Simulation summary

When BN (space group #216) (+1.2% uniaxial strain along [110]) is calculated with DFT-PBEsol, the crystal density is 3.487 g cm⁻³, the mean nearest-neighbor separation is 1.560 Å, the shortest B–neighbor distance in the first coordination shell is 1.560 Å, the largest B–ligand distance in the first coordination shell is 1.571 Å and the mean ε<sub>trans</sub> is -0.134 %. Measurements on unstrained BN (cubic (c-BN), F-43m) find a density of 3.49 g/cm³.